Computed values

- alpha-quartz SiO2 in P3_221, interstitial K atom, charge 0, spin 1/2, about C1 symmetry, nucleus: K with 7 O at 2.40 to 2.76 Å, part of the defect, 2.93 Å from the atom with the most spin: PBEsol on HSE06 geometries (remark: this charge is never the stable one) e²qQ/h of ³⁹K -4.94 MHz, net spin within the atom's Voronoi cell 0.004 electrons
- monoclinic Ga2O3, substitutional K impurity at the Ga site, charge +2, spin 2, on the Ga site with 4 O at a mean 1.84 Å, about C1 symmetry, nucleus: K with 5 O at 2.23 to 3.12 Å, part of the defect, 2.23 Å from the atom with the most spin: HSE06 (remark: a lower, rearranged state exists; the ground state is unsure) e²qQ/h of ³⁹K 3.88 MHz, electric field gradient asymmetry parameter 0.29, net spin within the atom's Voronoi cell 0.078 electrons, s-orbital spin population in the atom's PAW sphere 0.006 electrons, l = 1 component of the spin population in the atom's PAW sphere 0.040 electrons, d contribution to the site's PAW-sphere spin magnetisation 0.014 electrons